non-polar orthorhombic (Pbcn) HfO2 with Mg on 6.25% of the cation sites and Mo on 6.25% of the cation sites, stress-free, one quasi-random Hf28Mg2Mo2O64 cell by HSE06 on r2SCAN+rVV10 geometries (remark: not checked against measurements) → energy above the polar orthorhombic phase (Pca2_1) -28.7 meV per formula unit
α-cristobalite SiO$_{2}$(101) surface with 4.9 single silanol groups per nm², band of the bend of OH bonded to Si (mixed with the Si-O stretch of OH bonded to Si; the higher in wavenumber of 2 such; one mode per cell) at the reacting site after the step La-O-H* + HfCl4 → La-O-HfCl3* + HCl (earlier: LaCp3 binds at O-H and loses Cp as CpH, then H2O replaces the grafted group's Cp with OH, releasing CpH (twice)), lateral cell size 1.6 nm² by rev-vdW-DF2 (remark: not checked against measurements; the product may have lower forms) → IR intensity per cell with the field normal to the surface 2.6 km/mol
As dangling bond with one As, one Ga and one In back-bond near the Al$_{2}$O$_{3}$/As-terminated In$_{0.5}$Ga$_{0.5}$As(001) interface, 1.4 Å into the In0.5Ga0.5As from interface 2, the lower As-terminated (001) face of In0.5Ga0.5As against Al2O3, total charge 0, reaction: As-H → H in one of that atom's back bonds by HISS (remark: one path at one site in one model; the bonds that change differ from those named; the reactants have a lower arrangement; not checked against measurements) → energy of the initial state relative to the neutral passivated site alone 0.36 eV
2H-aluminium nitride, Ti-for-Al substitution next to a Ge-for-Al substitution, global-minimum configuration found for each charge state by DFT-r2SCAN (remark: not checked against measurements) → lowest principal value of the defect elastic dipole, q = +1, Fermi energy at the valence-band maximum (expansion positive) 4.1 eV, middle eigenvalue of the elastic dipole tensor, charge state +1, E$_{F}$ at the valence band maximum (positive for lattice expansion) 5.9 eV, maximum eigenvalue of the elastic dipole tensor P$_{ij}$ for q = +1 and E$_{F}$ = E$_{VBM}$ (positive = expansive) 10.6 eV
CdI2-type hafnium(IV) sulfide, B-for-S substitution by r2SCAN+rVV10 → N$_{unpaired}$ (q = +5) 0.0, N$_{unpaired}$ (q = +3) 0.0, N$_{unpaired}$ (q = +1) 0.0, N$_{unpaired}$ (q = -2) 1, N$_{unpaired}$ (q = -3) 0.0, on-site magnetic moment of B in the -2 charge state, integrated over the PAW sphere 0.27 μB
germanium-I, substitutional Sb next to substitutional B, at the measured lattice, charge 0, C3v symmetry, local vibrational mode: the 2nd highest of 2, mainly a stretch of Sb-B by DFT-r2SCAN → fraction of the mode's kinetic energy localized on the defect's B atom 0.94, fraction of the mode's kinetic energy on a Sb atom 2.33 Å from the defect's B atom 0.02, angle of the mode eigenvector to a ⟨111⟩ axis at the defect's boron atom 0 °
F adsorbed on clean Rh(100), coverage 7.0 nm⁻², reaction HF(g) → F(surface) + 1/2 H2(g), lateral cell area of 1.15 nm² by rev-vdW-DF2//r2SCAN+rVV10 (remark: r2SCAN+rVV10 missed its lab check) → cumulative average reaction energy up to this coverage, starting from zero -0.09 eV
reaction Cu(CH3CH(CH2)CH3)* + H* → Cu* + CH3CH(CH3)CH3* on Al/Cu-terminated θ-CuAl2(101) by optB88-vdW//rev-vdW-DF2 (remark: this method puts whole depositions too far uphill; a bond is so stretched that an adsorbate may be little more than its pieces) → energy of reaction with all species adsorbed separately -0.53 eV
polar orthorhombic (Pca21) Hf$_{0.5}$Zr$_{0.5}$O$_{2}$ with Pr on 12.5% of the cation sites and compensating vacancies on 3.12% of the O sites, zero stress, single Hf$_{14}$Zr$_{14}$Pr$_{4}$O$_{62}$ SQS, single domain, axis 1 ∥ long axis, axis 3 ∥ P (fluorite reference) by DFT (LDA) (remark: not checked against measurements) → elastic constant C$_{44}$ 71 GPa, elastic constant C$_{55}$ 66 GPa, elastic constant C$_{66}$ 96 GPa
bulk-phase Fe (Im-3m), etch reaction Fe(s) + 2 HCl(g) + PMe3(g) → FeCl2(PMe3)(g) + H2(g) by rev-vdW-DF2//r2SCAN+rVV10 (remark: only r2SCAN+rVV10 has a lab check's verdict) → overall reaction energy per removed atom -0.35 eV
amorphous indium gallium zinc oxide with an atomic ratio of In:Ga:Zn = 3:1:2, metal atom (of those within 4 Å) whose 1s level changes most at an O vacancy (charge +2) by DFT-r2SCAN (remark: such values missed their lab check; a learned potential made the glass; some sites include a lasting rearrangement of the glass) → average magnitude of C_Q(⁶⁷Zn) over 12 such Zn sites 34.1 MHz, lower end of the range of ⁶⁷Zn C_Q magnitudes across 12 sites occupied by zinc 14.1 MHz, ⁶⁷Zn C_Q magnitude (max of 12 Zn sites) 54.3 MHz, spread (1 s.d.) in the absolute value of the nuclear quadrupole coupling constant C_Q of ⁶⁷Zn among 12 sites where the atom is zinc 14.8 MHz, mean ⁶⁷Zn abs(C_Q), 6 sites bonded to 4 O 25.3 MHz
Si$_{2}$N$_{2}$O (amorphous, surface groups per nm²: 1.7 NH$_{2}$, 3.4 OH, 3.4 NH), etch step (*N)(*O)2Si(NH2) + HF(g) → (*N)(*O)SiF(NH2) + *OH (HF breaking the Si-O back bond, with a neighbouring group of the surface as the proton's relay), site: Si, initial bonds: O 1.63 Å, O 1.64 Å, N 1.71 Å, N 1.72 Å, bond broken: 1.63 Å, cell area: 1.18 nm² by r2SCAN+rVV10 (remark: one patch of a glass that a learned potential made; one site of one small amorphous model; the surface is metastable, as it has a lower form) → highest occupied level of the slab relative to the vacuum level before reaction -5.58 eV, energy of the lowest unoccupied state of the initial slab, referenced to vacuum -1.14 eV
polar orthorhombic (Pca21) ZrO$_{2}$ with Lu on 6.25% of the cation sites and compensating vacancies on 1.56% of the O sites, (111) thin film, in-plane biaxial strain -2%, one Zr$_{30}$Lu$_{2}$O$_{63}$ quasirandom supercell, homogeneous ferroelectric switching along the polar/spacer layer-exchange path by DFT-r2SCAN (remark: the same calculation in r2SCAN+rVV10 missed its lab check; real films switch at far lower fields) → E$_{c}$,int from the path's maximum slope, forward direction 7.2 MV/cm, theoretical intrinsic coercivity from the steepest slope of the polarization-reversal path, backward 4.8 MV/cm
gaseous In(OH)2, name: dihydroxoindium by binary-encounter-Bethe (BEB) theory on G0W0 levels//ωB97X-D3(BJ) (remark: not checked against measurements) → electron-impact TICS at 10 eV 0.115 Å², electron-impact TICS at 12 eV 0.424 Å², electron-impact TICS at 15 eV 1.39 Å², electron-impact TICS at 20 eV 3.06 Å², electron-impact TICS at 30 eV 5.40 Å², electron-impact TICS at 50 eV 7.81 Å²
H$_{3}$PO$_{4}$-mediated W–O bond scission in the WO$_{3}$ model cluster WO$_{2}$(OH)-OWO$_{2}$OH in water, no further explicit waters, etchant at 1 mol/L, an alternative to the lowest path found, a path on which the metal first binds the new group by PBE0-D3(BJ)/SMD//B3LYP-D4 (remark: this method missed its lab check; the metal has fewer neighbors than in many solids, so may react far more easily than its film; the metal may hold too few waters; ωB97M-V's barriers on metals are below measured ones; forms with a further bridge, which can be much lower, were left out) → Gibbs free energy barrier at 25 °C (largest rise from the reactants or any preceding minimum) 33.1 kJ mol⁻¹
Ta in place of one Ru atom 2.3 Å below the Ru(10-11) surface by rev-vdW-DF2 → Ta height above the topmost atoms of the clean surface -2.23 Å, distance of Ta from the ideal lattice position 0.05 Å, d$_{min}$(Ta–Ru) 2.56 Å, Ta Bader charge 1.28 e, largest atomic displacement in the host lattice 0.08 Å
amorphous oxide of In and Zn in the atomic ratio 1:1, O atom (bonded to 1 In and 3 Zn; 3.71 Å from the defect) at an O vacancy (charge 0; the missing O was bonded to 1 In and 2 Zn; nearest metals Zn at 1.7 Å, In at 1.8 Å, Zn at 2.3 Å, Zn at 3.4 Å and Zn at 3.5 Å) by DFT-r2SCAN (remark: such values missed their lab check; a learned potential made the glass; the structure isn't a minimum in HSE06) → C_Q(¹⁷O) 3.27 MHz, η (EFG) 0.56
α-Al$_{2}$O$_{3}$(0001) hydroxylated to 5.1 terminal OH/nm² and 5.1 bridging OH/nm², reaction O-H* + AlCl3 → O-AlCl2* + HCl (first ligand exchange), periodic cell with a 1.37 nm² cross section by r2SCAN+rVV10 → highest occupied level of the slab relative to the vacuum level before the reaction -7.48 eV, E$_{LUMO}$ of the slab vs. vacuum (before the step) -1.76 eV, position of the slab's highest filled level on the vacuum scale following the reaction and release of any volatile product -7.49 eV, vacuum-referenced LUMO level of the slab after the step and desorption of any gaseous product -2.12 eV
step SiHI$_{2}$* → SiI$_{2}$* + H* on Si-precovered CsCl-type RuSi(110) (Ru/Si termination, 10.3 Si nm⁻²), simulation cell of 0.97 nm² in the surface plane by r2SCAN+rVV10//rev-vdW-DF2 (remark: the same calculation in rev-vdW-DF2 missed its lab check on clean surfaces' barriers; the saddle has no imaginary mode on a rigid slab; the barrier may be too low, as DFT didn't follow the whole path) → E$_{TS}$ − E$_{IS}$, with the adsorbed reactant as initial state 0.54 eV, reverse activation barrier from the separately adsorbed products 1.40 eV, change in transition-state energy from the clean surface, with both energies relative to the gas 0.68 eV
diffusion of the interstitial H along the coincidence interface of Al-terminated θ-CuAl2(001) with two sheets of graphene, 3:20 surface unit cell match, twist angle 15°, graphene strain 3.5% and -0.4% by RPBE+D4 (remark: the same calculation in r2SCAN missed its lab check; an idealized interface; its electronic state is unsure; its dispersion energy is unsure) → migration energy along [010] 0.59 eV, migration energy along [-100] 0.59 eV
the reaction Al(CH3)2Cl* → Al(CH3)2* + Cl* on Al-terminated γ-TiAl(110) precovered with 17.5 Al per nm², 1.37 nm² cell by harmonic transition-state theory on rev-vdW-DF2 (remark: this method missed its lab check on clean surfaces' barriers; an adsorbed state may be short-lived; may be too fast, as any rise to the separated fragments isn't counted) → log10 k$_{f}$(200 °C) in s⁻¹ 10.4, log10 k$_{f}$(300 °C) in s⁻¹ 10.9, log10 k$_{f}$(400 °C) in s⁻¹ 11.4
Zn-site-doped ZnTe (F-43m) with 5.6×10²⁰ Ga atoms per cm³ (3.12% of that sublattice), ordered neutral dopants, r2SCAN+rVV10 lattice parameters of the pristine host, spin-orbit coupling neglected by TASK on r2SCAN geometries (remark: not checked against measurements) → magnetic moment per dopant atom 1 μB, Ga local moment 0.32 μB, magnetic moment on the nearest neighbors of Ga 0.39 μB
vacuum-separated ZrO$_{2}$ (001) slab containing 6 cation layers and constructed from the monoclinic structure (space group P21/c), 2×1 cell, bare, 2 Dy on Zr sites and 1 O vacancy per 54 Å² cell, dopants in the outermost cation layer by one-shot HSE06 on r2SCAN+rVV10 orbitals and geometries (remark: not checked against measurements) → doping energy per Dy atom, bixbyite Dy$_{2}$O$_{3}$ source and m-ZrO$_{2}$ sink 0.033 eV per Dy
bare monoclinic WO$_{3}$(001), reaction HfCl4 → HfCl3* + Cl* (dissociative adsorption), 1.08 nm² slab cell by r2SCAN+rVV10 → ZPE correction to the adsorption energy of the unreacted adsorbed state 0.03 eV, ZPE contribution to the overall reaction energy, from the separated reactants to the product 0.05 eV
hafnium metal (P6$_{3}$/mmc), substitutional Mn by DFT-r2SCAN (remark: not checked against measurements) → E$_{sol}$(Mn) vs. bulk Mn 0.24 eV
B4 zinc monoxide, N-for-O substitution next to a Cu-for-Zn substitution, global-minimum configuration found for each charge state by DFT-HSE06 (remark: not checked against measurements) → relaxation volume in charge state 0 0.2 Å3, dE_f/dε for biaxial strain in the (001) plane, tension positive, q = 0 -10 meV/%, rate of change of the formation energy with uniaxial-stress tensile strain along [100], q = 0, lowest value over orientations -26 meV/%, strain derivative of the defect formation energy for uniaxial stress along [100] (tensile strain positive), charge state 0, maximum over defect orientations 9 meV/%
β-Si$_{3}$N$_{4}$(0001) with surface densities of 6.0 nm⁻² for NH$_{2}$ and 6.0 nm⁻² for NH, band of the antisymmetric deformation of CH3 bonded to C (mixed with the scissor of CH2 bonded to two C; 3 modes per cell) at the reacting site after the step N-H* + Si(nPr)(OMe)3 → N-Si(nPr)(OMe)2* + MeOH, lateral cell size 1.5 nm² by rev-vdW-DF2 (remark: such values missed their lab check in r2SCAN+rVV10; the product may have lower forms) → intensity-weighted mean harmonic frequency 1440 cm⁻¹
bare Cu(111) surface, ordered monolayer of the phosphonic acid C4H11O3P (R-PO(OH)2 → RPO3* + H2, R = butyl) by BEEF-vdW on rev-vdW-DF2 geometries (remark: not checked against measurements; a small difference, which magnifies errors; at one density or more, the molecules pull a cation off the surface, and may etch it) → ΔE per added molecule (4.55 → 5.21 molecules/nm², ΔE < 0 favorable) 2.4 eV
detachment of acac from BH$_{2}$ in BH$_{2}$OC(CH$_{3}$)(CHC(CH$_{3}$)(O))* on Mo(110), with both fragments remaining adsorbed, acac: acetylacetonate by optB88-vdW//rev-vdW-DF2 (remark: the same calculation in rev-vdW-DF2 missed its lab check; a lower, chelated state may have been missed) → E$_{TS}$ − E$_{IS}$, with the adsorbed reactant as initial state 0.49 eV
wurtzite beryllium monoxide (P6$_{3}$mc), migration of the Na interstitial, path: the lowest for long-range travel within one plane, charge +1 by DFT-PBEsol (remark: not checked against measurements) → lowest eigenvalue of the saddle-point elastic dipole tensor relative to the orientation-averaged ground state (positive for lattice expansion) -3.3 eV, intermediate principal value of the saddle-point elastic dipole tensor relative to the orientation-averaged ground state (positive = expansive) -3.3 eV, max. principal value of the migration dipole tensor, transition state minus orientational average of the ground state (> 0 for expansion) 7.3 eV
AlI$_{3}$(a) → AlI$_{2}$(a) + I(a) on Al-terminated Al$_{3}$Ti(110) predosed to a coverage of 15.0 F atoms/nm², simulation cell of 1.4 nm² in the surface plane by rev-vdW-DF2 (remark: this method missed its lab check on clean surfaces' barriers; the layer has a lower arrangement that the search missed; the surface itself rearranges; the layer rearranges into a higher form than its reference, and a lower one may exist; may include a further rebuilding of the surface; any barrier to entering the layer is left out; only an estimate, as no saddle converged) → apparent activation barrier, referenced to the gas-phase reactant 0.16 eV
platinum dialuminide (Fm-3m), O at a vacancy of Pt near Pt on Al's site by DFT-r2SCAN → Δr(O, nearest ideal Pt site) 1.27 Å